Crystal	Space group	System	Functional	Remark	Result
trigonal CaMgAu2In2	P-3m1	constrained to the SrMgAu2In2 lattice	HSE06	-	DOS within ~0.2 eV of EF 0.309 states/eV per atom
ReFePd	P3m1	on the lattice of ReFeNi	WC	-	DOS within ~0.2 eV of EF 0.910 states/eV per atom; Fermi-surface average of vF 4.043 10⁵ m/s
YIr2Al3	P6/mmm	-	LDA (VWN)	-	DOS within ~0.2 eV of EF 0.552 states/eV per atom
rhombohedral Sc2Co3Ir	R-3m	-	HSE06	-	DOS within ~0.2 eV of EF 0.638 states/eV per atom; VRH shear modulus G 71.76 GPa; aggregate Young's modulus Y (VRH) 191.5 GPa; elastic modulus C11 290.0 GPa; elastic modulus C12 135.0 GPa; elastic modulus C13 146.3 GPa
hexagonal ScTiN	P-6m2	constrained to the ScZrN lattice	PBEsol	doubtful: the average over energy may be far from the value at the Fermi level itself, and can even change the other way	DOS within ~0.2 eV of EF 0.649 states/eV per atom
cubic MnRuCoAl	F-43m	-	r2SCAN+SOC	-	DOS within ~0.2 eV of EF 0.922 states/eV per atom; max. atomic spin moment ms 2.918 μ_B; maximum magnitude of the site-projected orbital moment 0.041 μ_B
tetragonal LiCu2BiS4	I-42m	+1.5% biaxial strain parallel to (001)	r2SCAN+SOC	-	DOS within ~0.2 eV of EF 0.411 states/eV per atom; strain energy Es 1.275 meV/atom; average of the two in-plane principal stresses (tension taken as positive) 0.759 GPa
tetragonal BaGaSiF	P4/nmm	constrained to the BaAlSiF lattice	BLYP	doubtful	DOS within ~0.2 eV of EF 0.121 states/eV per atom
orthorhombic Zn4GaSn	Pmmm	-	r2SCAN+SOC	-	DOS within ~0.2 eV of EF 0.310 states/eV per atom
tetragonal YCu2GeSi	I4mm	-	LDA	-	DOS within ~0.2 eV of EF 0.233 states/eV per atom
tetragonal CoInSn4	P4/mmm	constrained to the CoAuSn4 lattice	PBEsol	doubtful	DOS within ~0.2 eV of EF 0.517 states/eV per atom
L12 Cu3Al	Pm-3m	-	HSE12s	-	DOS within ~0.2 eV of EF 0.225 states/eV per atom; Fermi-surface average of vF 14.03 10⁵ m/s
tetragonal TiZn2Sb	I-4m2	-	LDA	-	DOS within ~0.2 eV of EF 0.512 states/eV per atom; Fermi-surface average of vF 3.794 10⁵ m/s
beta-Nb2N	-	-	PBEsol	-	DOS within ~0.2 eV of EF 0.389 states/eV per atom
cubic TiAuZn2	F-43m	-	vdW-DF	-	DOS within ~0.2 eV of EF 0.553 states/eV per atom; Fermi-surface average of vF 3.676 10⁵ m/s
Ti4Fe	I4/m	-	vdW-DF-cx	-	DOS within ~0.2 eV of EF 1.302 states/eV per atom